DFT results

hydroxylated monoclinic ZrO2(-111), with 4.5 bridging OH per nm², surface Zr atom (bonded to 6 O, and to O of the adsorbate; 1.7 Å below the adsorbate-free surface's top heavy atom) beside intact adsorbed iPrOH, coverage 0.75 per nm²
functional: r²SCAN ΔSCF on r²SCAN+rVV10 geometries
remark: its lab check passed, but had no case like this; its calibration, in a metal, may not carry over; a bond of the surface opens; less sure for a transition metal in a compound
core-level Zr 3d5/2 binding energy (from the vacuum level of the adsorbate-free surface, calibrated to one measured line): 186.16 eV